DFT results

| Crystal | Space group | System | Theory | Remark | Result |
|---|---|---|---|---|---|
| YAuAgAl | #44 | - | HISS | - | volume 20 Å^3/atom |
| La3YBi4 | #65 | - | BEEF-vdW | - | volume 36 Å^3/atom |
| ordered CsHgBrI1.5Cl0.5 | #6 | - | PBEsol+D3(BJ) | - | electron effective mass m* 0.49 mₑ |
| MAX-phase V2GaC | - | biaxially strained by -1.5% in the (0001) plane | r2SCAN meta-GGA | - | electronic density of states near the Fermi level (within about 0.2 eV) 0.559 states/eV per atom; strain energy 5.644 meV per atom; mean in-plane stress (negative in compression) -5.256 GPa |
| WNi | #51 | - | PET-OMat-S (machine-learned potential) | without LO-TO splitting | highest phonon wavenumber at q = 0 (without LO–TO splitting) 244 cm^-1 |
| CaLaPdZn2 | #44 | - | HSEsol | - | B_0 59 GPa |
| ordered Sc0.5Al0.5N | #65 | - | DFT (PBEsol) | - | calculated lowest direct band-gap energy E_dir 0.867 eV |
| ScYTa2O8 | #3 | - | r²SCAN+rVV10 | - | calculated lowest direct band-gap energy E_dir 4.803 eV |
| CeTeH | #194 | - | r2SCAN meta-GGA | - | enthalpy of formation -1.3 eV per atom |
| ordered In0.8Al0.2P0.2As0.8 | #44 | - | HSEsol | - | longitudinal wave velocity of the polycrystalline aggregate 4.673 km s⁻¹; shear sound speed (polycrystalline) 2.564 km s⁻¹; Debye temperature from elastic constants 287.3 K |
| ordered InP0.8As0.2 | #44 | - | DFT (PBEsol) | - | B_0 64 GPa |
| C2H3CuClN | #11 | - | optB86b-vdW | doubtful: it includes the strain energy of another functional's geometry | enthalpy of formation -0.1 eV per atom |
| Mo2Ru3Ni | #156 | - | r2SCAN meta-GGA | - | electronic density of states near the Fermi level (within about 0.2 eV) 1.019 states/eV per atom |
| LaHAt2 | P63/mmc | - | HSE06+D3 | - | calculated lowest direct band-gap energy E_dir 3.674 eV |
| Y3CuZn3Si2 | #189 | - | PET-OMat-S (machine-learned potential) | - | volume 19 Å^3/atom |
| MoN2 | P63/mmc | at 5 GPa | PET-OMat-S+D3(BJ) (machine-learned potential) | - | κ_l,avg (300 K) 172.7 W/(m K); 300 K lattice thermal conductivity (LTC) transverse to the c axis 177.3 W/(m K); c-axis lattice thermal conductivity at 300 K 163.4 W/(m K); average lattice thermal conductivity of the isotopically pure crystal at 300 K 271.0 W/(m K) |